Within HSE06, Ti on Al's site next to interstitial H in wurtzite AlN [P63mc] (charge -1, spin 1/2, about Cs symmetry, nucleus: N with 3 Al at 1.85 to 1.86 Å and 1 Ti at 2.13 Å, 2.13 Å from the atom with the most spin) is found to have a principal component of A(¹⁴N) with the smallest absolute value of -0.32 MHz, a ¹⁴N principal hyperfine coupling constant (middle by magnitude) of -2.83 MHz, a principal ¹⁴N hyperfine coupling constant of largest magnitude of -3.51 MHz and a core contribution to A<sub>iso</sub>(¹⁴N) of -0.36 MHz.